DFT results

Within HSE06, a C dangling bond (backed by three Si) with added SH near the interface of SiO2 on the polar faces of 4H-SiC (1.0 Å into the 4H-SiC from interface 2, the C face, (000-1), of 4H-SiC against SiO2) (remark: one site in one model; its depth differs with its charge; this method missed its lab check) is found to have an isotropic 33S hyperfine splitting constant of the atom bearing the most spin density, in the +1 charge state of 24.9 MHz.